DFT results

SiSSe (P21/c) was studied in PET-OMAD-S+D3(BJ) (machine-learned potential), where its cell volume per atom equals 22.6 A^3/atom.
Al3GaN2PSb (Amm2) was studied in r²SCAN, where its cell volume per atom equals 16.4 A^3/atom.